r2SCAN run on w-AlN, H_{i}–H_{i} pair, charge 0, C3v symmetry, local vibrational mode: the highest of 3, mainly a stretch of H-H finished: harmonic wavenumber = 4287 cm-1, harmonic wavenumber (D in place of H at both of the defect's H) = 3033 cm-1